First-principles data

[RPBE] interstitial-site C at the 22° asymmetric boundary joining (10 -9 -1 7) and (5 -11 6 7) grain surfaces in Ru (hcp), site at rank 85 of 101 in descending stability according to a machine-learned interatomic potential, solute atoms per area 0.84 nm⁻² (remark: not checked against measurements): energy of segregation from the most favorable bulk Ru site (negative for exothermic segregation) = 0.04 eV